Within DFT-LDA, the (001) Cu$_2$InSn surface (space group No. 59) (14.3 Å film) is found to have a WF of 4.19 eV.
The (001) surface of TaCo2B4 (space group Immm) (18.5 Å film) was studied in r²SCAN+rVV10, where its WF equals 5.08 eV.
Within GGA-PBEsol, the (10-10) surface of TaW6 (space group R-3) (3.4 Å film) is found to have a WF of 4.70 eV.
the (100) Ni$_2$AuZn surface (space group No. 119) (3.7 Å film) was studied in GGA-PBEsol, where its WF equals 4.77 eV.
The (100) surface of La2Ni2Ga (space group P4/mbm) (7.2 Å film) was studied in r²SCAN+rVV10, where its WF equals 2.60 eV.
Within r²SCAN+rVV10, the (110) ScRhCoIn surface (space group No. 216) (8.8 Å film) is found to have a WF of 4.26 eV.
the (110) Pt$_2$ZnSi$_2$ surface (space group No. 12) (4.1 Å film) was studied in optB88-vdW, where its WF equals 4.76 eV.
Within HSE12s, the (110) CoPd$_3$ surface (space group No. 123) (7.6 Å film) is found to have a WF of 4.75 eV.